An O atom (bonded to 2 In, 1 Ga and 1 Zn; 3.72 Å from the defect) at interstitial H (charge +1; as a hydroxyl; nearest metals Zn at 2.4 Å, Zn at 2.6 Å, In at 2.7 Å, Ga at 3.0 Å and In at 3.0 Å) in amorphous InGaZnO4 (cooled at 270 K/ps) was studied in r2SCAN (remark: not checked against measurements; a learned potential made the glass; includes a lasting rearrangement of the glass; without the cell's charged background, about 0.2 eV higher per unit of positive charge; with the core hole its sign may differ), where its initial-state O 1s binding-energy shift (relative to its element's mean in the defect-free film) equals 0.53 eV and its initial-state O 1s binding-energy shift (relative to the same atom without the defect) equals -0.07 eV. Within r2SCAN, an O atom (neighbours In at 2.12 Å (which has 6 O), In at 2.14 Å (6 O), In at 2.18 Å (5 O), In at 2.28 Å (4 O); 3.66 Å from the defect) at an O vacancy (charge 0; the missing O was bonded to 3 In; nearest metals In at 1.7 Å, In at 2.0 Å, In at 2.6 Å, Zn at 3.3 Å and In at 3.6 Å) in amorphous In-Ga-Zn oxide (In:Ga:Zn = 3:1:1) (remark: not checked against measurements; a learned potential made the glass; with the core hole its sign may differ) is found to have an initial-state O 1s binding-energy shift (relative to its element's mean in the defect-free film) of -0.25 eV and an initial-state O 1s binding-energy shift (relative to the same atom without the defect) of -0.25 eV. An O atom (bonded to 4 In; 3.43 Å from the defect) at an O vacancy (charge +2; the missing O was bonded to 4 In; nearest metals In at 2.0 Å, In at 2.4 Å, In at 2.5 Å, In at 2.7 Å and In at 3.2 Å) in amorphous-phase In$_2$O$_3$ was studied in r2SCAN (remark: not checked against measurements; a learned potential made the glass; includes a lasting rearrangement of the glass; without the cell's charged background, about 0.2 eV higher per unit of positive charge; with the core hole its sign may differ), where its initial-state O 1s binding-energy shift (relative to its element's mean in the defect-free film) equals 0.50 eV and its initial-state O 1s binding-energy shift (relative to the same atom without the defect) equals 0.04 eV. Within r2SCAN, an O atom (bonded to 3 Ga; 2.72 Å from the defect) at interstitial H (charge -1; as a hydroxyl; nearest metals Ga at 2.4 Å, Ga at 2.7 Å, In at 2.7 Å, Ga at 2.9 Å and Ga at 3.6 Å) in amorphous In-Ga oxide (In:Ga = 1:5) (remark: not checked against measurements; a learned potential made the glass; metals trap two of the electrons, and in HSE06 such forms are almost never as stable as charge +1; includes a lasting rearrangement of the glass; without the cell's charged background, about 0.2 eV higher per unit of positive charge; with the core hole its sign may differ) is found to have an initial-state O 1s binding-energy shift (relative to its element's mean in the defect-free film) of 0.50 eV and an initial-state O 1s binding-energy shift (relative to the same atom without the defect) of 0.39 eV. Within r2SCAN, an O atom (bonded to 4 In; 3.39 Å from the defect) at interstitial H (charge -1; as a hydroxyl; nearest metals In at 2.6 Å, In at 2.7 Å, In at 2.7 Å, In at 2.8 Å and In at 2.9 Å) in amorphous In-Ga-Zn oxide (In:Ga:Zn = 10:1:1) (remark: not checked against measurements; a learned potential made the glass; it may ionize in a larger cell; metals trap two of the electrons, and in HSE06 such forms are almost never as stable as charge +1; without the cell's charged background, about 0.2 eV higher per unit of positive charge; with the core hole its sign may differ) is found to have an initial-state O 1s binding-energy shift (relative to its element's mean in the defect-free film) of -0.32 eV and an initial-state O 1s binding-energy shift (relative to the same atom without the defect) of -0.06 eV. An O atom (bonded to 1 In and 2 Ga; 3.86 Å from the defect) at an O vacancy (charge +2; the missing O was bonded to 3 In and 1 Ga; nearest metals In at 2.2 Å, Ga at 2.3 Å, In at 2.3 Å, In at 2.8 Å and Ga at 3.1 Å) in indium gallium oxide (amorphous, 3 In per 1 Ga) was studied in r2SCAN (remark: not checked against measurements; a learned potential made the glass; without the cell's charged background, about 0.2 eV higher per unit of positive charge; with the core hole its sign may differ), where its initial-state O 1s binding-energy shift (relative to its element's mean in the defect-free film) equals 0.42 eV and its initial-state O 1s binding-energy shift (relative to the same atom without the defect) equals 0.41 eV. An O atom (bonded to 2 Ga and 1 Zn; to 3 Ga without the defect; 2.55 Å from the defect) at an O vacancy (charge +2; the missing O was bonded to 1 In and 2 Ga; nearest metals Ga at 1.7 Å, Ga at 2.1 Å, In at 2.8 Å, Zn at 3.0 Å and Ga at 3.4 Å) in non-crystalline In–Ga–Zn oxide with [In]:[Ga]:[Zn] = 1:4:1 was studied in r2SCAN (remark: not checked against measurements; a learned potential made the glass; without the cell's charged background, about 0.2 eV higher per unit of positive charge; with the core hole its sign may differ), where its initial-state O 1s binding-energy shift (relative to its element's mean in the defect-free film) equals 0.69 eV and its initial-state O 1s binding-energy shift (relative to the same atom without the defect) equals 0.99 eV. Within r2SCAN, an O atom (bonded to 2 In and 2 Zn; 2.43 Å from the defect) at interstitial H (charge -1; as H on metal; nearest metals Zn at 1.7 Å, In at 2.0 Å, Ga at 2.7 Å, In at 3.2 Å and In at 3.3 Å) in amorphous In-Ga-Zn oxide (In:Ga:Zn = 2:1:1) (remark: not checked against measurements; a learned potential made the glass; usually not the lowest form at this charge; without the cell's charged background, about 0.2 eV higher per unit of positive charge; with the core hole its sign may differ) is found to have an initial-state O 1s binding-energy shift (relative to its element's mean in the defect-free film) of -0.37 eV and an initial-state O 1s binding-energy shift (relative to the same atom without the defect) of -0.26 eV. An O atom (bonded to 2 Ga and 2 Zn; 3.15 Å from the defect) at interstitial H (charge +1; as a hydroxyl; nearest metals Ga at 2.4 Å, Zn at 2.5 Å, Zn at 2.5 Å, Ga at 2.7 Å and Ga at 2.8 Å) in gallium zinc oxide (amorphous, 2 Ga per 1 Zn) was studied in r2SCAN (remark: not checked against measurements; a learned potential made the glass; without the cell's charged background, about 0.2 eV higher per unit of positive charge; with the core hole its sign may differ), where its initial-state O 1s binding-energy shift (relative to its element's mean in the defect-free film) equals 0.43 eV and its initial-state O 1s binding-energy shift (relative to the same atom without the defect) equals 0.32 eV. An O atom (bonded to 1 Ga and 2 Zn; 3.30 Å from the defect) at an O vacancy holding one H (charge +1; as H on metal; the missing O was bonded to 1 In, 1 Ga and 2 Zn; nearest metals Zn at 1.9 Å, Zn at 1.9 Å, In at 2.3 Å, Ga at 2.9 Å and Ga at 3.6 Å) in non-crystalline In–Ga–Zn oxide with [In]:[Ga]:[Zn] = 1:1:2 was studied in r2SCAN (remark: not checked against measurements; a learned potential made the glass; without the cell's charged background, about 0.2 eV higher per unit of positive charge; with the core hole its sign may differ), where its initial-state O 1s binding-energy shift (relative to its element's mean in the defect-free film) equals 0.06 eV and its initial-state O 1s binding-energy shift (relative to the same atom without the defect) equals -0.12 eV. An O atom (bonded to 3 In; 2.98 Å from the defect) at interstitial H (charge -1; as H on metal; nearest metals Ga at 1.8 Å, In at 1.8 Å, In at 2.9 Å, Ga at 3.0 Å and Ga at 3.3 Å) in indium gallium oxide (amorphous, 2 In per 1 Ga) was studied in r2SCAN (remark: not checked against measurements; a learned potential made the glass; usually not the lowest form at this charge; without the cell's charged background, about 0.2 eV higher per unit of positive charge; with the core hole its sign may differ), where its initial-state O 1s binding-energy shift (relative to its element's mean in the defect-free film) equals -0.29 eV and its initial-state O 1s binding-energy shift (relative to the same atom without the defect) equals 0.10 eV. Within r2SCAN, an O atom (bonded to 2 In and 1 Zn; 3.60 Å from the defect) at an O vacancy (charge 0; the missing O was bonded to 3 In; nearest metals In at 1.8 Å, In at 1.9 Å, In at 2.7 Å, Zn at 3.0 Å and Zn at 3.3 Å) in indium zinc oxide (amorphous, 1 In per 1 Zn) (remark: not checked against measurements; a learned potential made the glass; with the core hole its sign may differ) is found to have an initial-state O 1s binding-energy shift (relative to its element's mean in the defect-free film) of -0.16 eV and an initial-state O 1s binding-energy shift (relative to the same atom without the defect) of -0.23 eV. Within r2SCAN, an O atom (bonded to 3 In and 1 Zn; to 2 In and 1 Zn without the defect; 3.57 Å from the defect) at interstitial H (charge -1; as a hydroxyl; nearest metals In at 2.6 Å, Zn at 2.7 Å, In at 2.7 Å, In at 2.7 Å and Zn at 2.8 Å) in indium zinc oxide (amorphous, 2 In per 1 Zn) (remark: not checked against measurements; a learned potential made the glass; it may ionize in a larger cell; metals trap two of the electrons, and in HSE06 such forms are almost never as stable as charge +1; without the cell's charged background, about 0.2 eV higher per unit of positive charge; with the core hole its sign may differ) is found to have an initial-state O 1s binding-energy shift (relative to its element's mean in the defect-free film) of -0.63 eV and an initial-state O 1s binding-energy shift (relative to the same atom without the defect) of -0.18 eV. Within r2SCAN, an O atom (neighbours Zn at 1.87 Å (which has 4 O), Zn at 1.89 Å (4 O), Zn at 2.01 Å (3 O), Zn at 2.16 Å (4 O); 2.58 Å from the defect) at an O vacancy holding one H (charge -1; as H on metal; the missing O was bonded to 2 Ga and 1 Zn; nearest metals Ga at 1.6 Å, Ga at 1.7 Å, Zn at 2.1 Å, Zn at 2.6 Å and Zn at 3.5 Å) in gallium zinc oxide (amorphous, 1 Ga per 2 Zn) (remark: not checked against measurements; a learned potential made the glass; metals trap two of the electrons, and in HSE06 such forms are almost never as stable as charge +1; without the cell's charged background, about 0.2 eV higher per unit of positive charge; with the core hole its sign may differ) is found to have an initial-state O 1s binding-energy shift (relative to its element's mean in the defect-free film) of -0.38 eV and an initial-state O 1s binding-energy shift (relative to the same atom without the defect) of -0.47 eV. An O atom (bonded to 1 Ga and 3 Zn; 3.41 Å from the defect) at an O vacancy holding two H (charge +2; as one H on metal and a hydroxyl; the missing O was bonded to 1 Ga and 2 Zn; nearest metals Ga at 1.8 Å, Zn at 1.9 Å, Zn at 2.9 Å, Ga at 3.3 Å and Zn at 3.4 Å) in non-crystalline In–Ga–Zn oxide with [In]:[Ga]:[Zn] = 1:1:4 was studied in r2SCAN (remark: not checked against measurements; a learned potential made the glass; without the cell's charged background, about 0.2 eV higher per unit of positive charge; with the core hole its sign may differ), where its initial-state O 1s binding-energy shift (relative to its element's mean in the defect-free film) equals -0.19 eV and its initial-state O 1s binding-energy shift (relative to the same atom without the defect) equals 0.19 eV. An O atom (bonded to 1 In and 3 Zn; 3.01 Å from the defect) at an O vacancy (charge 0; the missing O was bonded to 1 In and 3 Zn; nearest metals Zn at 1.7 Å, In at 1.9 Å, Zn at 1.9 Å, Zn at 2.2 Å and Zn at 3.0 Å) in indium zinc oxide (amorphous, 1 In per 3 Zn) was studied in r2SCAN (remark: not checked against measurements; a learned potential made the glass; it may ionize in a larger cell; with the core hole its sign may differ), where its initial-state O 1s binding-energy shift (relative to its element's mean in the defect-free film) equals 0.15 eV and its initial-state O 1s binding-energy shift (relative to the same atom without the defect) equals -0.04 eV. Within r2SCAN, an O atom (bonded to 2 In and 1 Ga; 3.60 Å from the defect) at interstitial H (charge -1; as a hydroxyl; nearest metals Ga at 2.3 Å, In at 2.6 Å, In at 2.7 Å, Ga at 2.7 Å and In at 2.9 Å) in non-crystalline In–Ga–Zn oxide with [In]:[Ga]:[Zn] = 2:2:1 (remark: not checked against measurements; a learned potential made the glass; the structure isn't a minimum in HSE06; metals trap two of the electrons, and in HSE06 such forms are almost never as stable as charge +1; without the cell's charged background, about 0.2 eV higher per unit of positive charge; with the core hole its sign may differ) is found to have an initial-state O 1s binding-energy shift (relative to its element's mean in the defect-free film) of 0.04 eV and an initial-state O 1s binding-energy shift (relative to the same atom without the defect) of -0.02 eV. An O atom (bonded to 1 In and 2 Ga; 2.77 Å from the defect) at interstitial H (charge -1; as H on metal; nearest metals Ga at 1.6 Å, In at 2.2 Å, Ga at 3.0 Å, Zn at 3.0 Å and Ga at 3.3 Å) in non-crystalline In–Ga–Zn oxide with [In]:[Ga]:[Zn] = 2:3:1 was studied in r2SCAN (remark: not checked against measurements; a learned potential made the glass; usually not the lowest form at this charge; includes a lasting rearrangement of the glass; without the cell's charged background, about 0.2 eV higher per unit of positive charge; with the core hole its sign may differ), where its initial-state O 1s binding-energy shift (relative to its element's mean in the defect-free film) equals 0.53 eV and its initial-state O 1s binding-energy shift (relative to the same atom without the defect) equals -0.01 eV. Within r2SCAN, an O atom (bonded to 2 Ga and 1 Zn; 2.91 Å from the defect) at an O vacancy holding one H (charge +1; as H on metal; the missing O was bonded to 1 In, 1 Ga and 2 Zn; nearest metals Ga at 1.8 Å, Zn at 1.9 Å, In at 2.4 Å, Zn at 2.6 Å and Ga at 3.6 Å) in non-crystalline In–Ga–Zn oxide with [In]:[Ga]:[Zn] = 1:3:2 (remark: not checked against measurements; a learned potential made the glass; without the cell's charged background, about 0.2 eV higher per unit of positive charge; with the core hole its sign may differ) is found to have an initial-state O 1s binding-energy shift (relative to its element's mean in the defect-free film) of 0.31 eV and an initial-state O 1s binding-energy shift (relative to the same atom without the defect) of -0.11 eV. Within r2SCAN, an O atom (bonded to 3 In and 1 Ga; 3.04 Å from the defect) at interstitial H (charge -1; as H on metal; nearest metals In at 1.9 Å, In at 2.3 Å, In at 2.7 Å, In at 3.2 Å and Ga at 3.4 Å) in amorphous In-Ga oxide (In:Ga = 1:1) (remark: not checked against measurements; a learned potential made the glass; usually not the lowest form at this charge; without the cell's charged background, about 0.2 eV higher per unit of positive charge; with the core hole its sign may differ) is found to have an initial-state O 1s binding-energy shift (relative to its element's mean in the defect-free film) of 0.09 eV and an initial-state O 1s binding-energy shift (relative to the same atom without the defect) of 0.03 eV. An O atom (bonded to 1 In, 2 Ga and 1 Zn; 3.00 Å from the defect) at an O vacancy (charge +2; the missing O was bonded to 1 In, 1 Ga and 1 Zn; nearest metals Zn at 2.0 Å, Ga at 2.5 Å, In at 2.5 Å, Zn at 3.2 Å and Ga at 3.6 Å) in non-crystalline In–Ga–Zn oxide with [In]:[Ga]:[Zn] = 4:2:3 was studied in r2SCAN (remark: not checked against measurements; a learned potential made the glass; without the cell's charged background, about 0.2 eV higher per unit of positive charge; with the core hole its sign may differ), where its initial-state O 1s binding-energy shift (relative to its element's mean in the defect-free film) equals 0.58 eV and its initial-state O 1s binding-energy shift (relative to the same atom without the defect) equals 0.15 eV. Within r2SCAN, an O atom (bonded to 2 Ga and 1 Zn; 3.50 Å from the defect) at an O vacancy (charge 0; the missing O was bonded to 2 Ga and 1 Zn; nearest metals Ga at 1.6 Å, Ga at 1.8 Å, Zn at 2.5 Å, Ga at 3.0 Å and Ga at 3.3 Å) in gallium zinc oxide (amorphous, 5 Ga per 1 Zn) (remark: not checked against measurements; a learned potential made the glass; with the core hole its sign may differ) is found to have an initial-state O 1s binding-energy shift (relative to its element's mean in the defect-free film) of -0.29 eV and an initial-state O 1s binding-energy shift (relative to the same atom without the defect) of 0.01 eV. Within r2SCAN, an O atom (bonded to 1 Ga and 3 Zn; 3.79 Å from the defect) at interstitial H (charge -1; as a hydroxyl; nearest metals Ga at 2.4 Å, Zn at 2.6 Å, In at 2.7 Å, In at 2.7 Å and Zn at 3.0 Å) in non-crystalline In–Ga–Zn oxide with [In]:[Ga]:[Zn] = 1:3:6 (remark: not checked against measurements; a learned potential made the glass; metals trap two of the electrons, and in HSE06 such forms are almost never as stable as charge +1; without the cell's charged background, about 0.2 eV higher per unit of positive charge; with the core hole its sign may differ) is found to have an initial-state O 1s binding-energy shift (relative to its element's mean in the defect-free film) of 0.14 eV and an initial-state O 1s binding-energy shift (relative to the same atom without the defect) of -0.06 eV.